First-principles data

a free-standing (100) slab of antipolar orthorhombic (Pbca) Hf0.5Zr0.5O2 with 6 cation layers (indices defined for lattice constants 10.0, 5.2, 5.1 Å, hafnium and zirconium occupying alternate planes, double-sided adsorption with 4 H2O per side in a 27 Å² cell) was studied in HSE06 on r2SCAN+rVV10 geometries (remark: not checked against measurements; some molecules are loosely bound and turn easily; sensitive to the arrangement of H; the k-mesh can miss a band edge), where its depth of the bulk conduction band minimum below the mean vacuum level of the two faces equals 3.17 eV.
a freestanding (110)-oriented HfO2 thin film 8 cation layers thick, cut from the ferroelectric orthorhombic Pca2_1 phase (P ∥ c, 1 × (O → 2 F) per face, 36 Å² cell) was studied in one-shot HSE06 on r2SCAN+rVV10 orbitals and geometries (remark: not checked against measurements; the k-mesh can miss a band edge), where its depth of the bulk conduction band minimum below the mean vacuum level of the two faces equals 2.88 eV.
a free-standing (100) slab of antipolar orthorhombic (Pbca) ZrO2 with 6 cation layers (indexed with a = 10.1 Å, b = 5.3 Å, c = 5.1 Å, 1 × (3 O → 2 N) per face per 27 Å² cell) was studied in HSE06 on r2SCAN+rVV10 geometries (remark: not checked against measurements; the k-mesh can miss a band edge), where its depth of the bulk conduction band minimum below the mean vacuum level of the two faces equals 1.25 eV.